Calculated properties

O vacancy whose neighbors include 2 N in place of 2 O, near the interface of a-Al2O3 on a-InGaZn4O7, a-Al2O3 side of interface 1, d = 0.2 Å by TASK (remark: one site in one model; shallow levels aren't counted; a nearby site is lower; a lower state of another sort isn't counted; includes a wider rearrangement of the stack) => most stable defect charge state with the Fermi energy at the amorphous InGaZn4O7 valence-band edge 4 e, q at EF = E_CBM of amorphous InGaZn4O7 0.00 e